Formula  System  Theory  Shortest F–Si interatomic distance [Å]  Extra boundary-normal displacement of the grains compared with the clean boundary (positive = expansion) [Å]
interstitial F at the Σ11 (113)[1-10] symmetric tilt grain boundary in fluorite CoSi2  solute coverage 2.13 atoms/nm²  r2SCAN  1.75  0.01